r2SCAN+U shifted to the HSE06 gap gives monoclinic magnesium vanadium oxide (Mg3VO4) in P2/c a refractive index at 589 nm (perpendicular to the bc plane) of 1.84, a refractive index at 589 nm (along b) of 1.86 and a refractive index at 589 nm (along c) of 1.90.
r2SCAN+rVV10 shifted to the HSE06 gap gives orthorhombic potassium magnesium bromide (K3Mg2Br7) in Cmmm a refractive index at 589 nm (along a) of 1.77, a refractive index at 589 nm (along b) of 1.77 and a refractive index at 589 nm (along c) of 1.78.
r2SCAN+U shifted to the HSE06 gap predicts that CuNiF4 in Pc has a refractive index at 589 nm (at 36° from c) of 1.55, a refractive index at 589 nm (along b) of 1.56 and a refractive index at 589 nm (at 40° from a) of 1.59.
r2SCAN+rVV10 shifted to the HSE06 gap predicts that triclinic C13H7Cl2N2O2 in P-1 has a refractive index at 589 nm (at 50° from a) of 1.85, a refractive index at 589 nm (at 41° from a) of 2.25 and a refractive index at 589 nm (at 41° from b) of 2.40.
r2SCAN shifted to the HSE06 gap gives monoclinic AcInO2Se in P21/m a refractive index at 589 nm (at 20° from c) of 2.11, a refractive index at 589 nm (along b) of 2.12 and a refractive index at 589 nm (at 23° from a) of 2.31.
r2SCAN shifted to the HSE06 gap + spin-orbit coupling gives tetragonal potassium bismuth aluminum telluride (K2BiAlTe4) in I-42m a refractive index at 589 nm (across c) of 2.53 and a refractive index at 589 nm (along c) of 3.97.
r2SCAN+rVV10 shifted to the HSE06 gap predicts that monoclinic gold oxide (AuO) in P21/c has a refractive index at 589 nm (perpendicular to the bc plane) of 2.56, a refractive index at 589 nm (along b) of 4.82 and a refractive index at 589 nm (along c) of 5.51.
r2SCAN shifted to the HSE06 gap + spin-orbit coupling predicts that orthorhombic BiCuSCl2 in Cmcm has a refractive index at 589 nm (along a) of 3.73, a refractive index at 589 nm (along b) of 3.30 and a refractive index at 589 nm (along c) of 2.94.
r2SCAN shifted to the HSE06 gap gives FrIn(SO4)2 in C2/m a refractive index at 589 nm (at 17° from a) of 1.59, a refractive index at 589 nm (along b) of 1.60 and a refractive index at 589 nm (at 11° from c) of 1.62.
r2SCAN+U shifted to the HSE06 gap predicts that trigonal FePtSbO6 in P-31c has a refractive index at 589 nm (across c) of 2.58 and a refractive index at 589 nm (along c) of 2.43.
r2SCAN shifted to the HSE06 gap gives monoclinic Y2Ag3SbSe6 in C2/m a refractive index at 589 nm (at 39° from a) of 4.12, a refractive index at 589 nm (at 50° from c) of 4.49 and a refractive index at 589 nm (along b) of 4.89.
r2SCAN shifted to the HSE06 gap gives monoclinic Tl3In(AsO4)2 in C2/m a refractive index at 589 nm (along b) of 2.11, a refractive index at 589 nm (at 17° from c) of 2.12 and a refractive index at 589 nm (at 17° from a) of 2.21.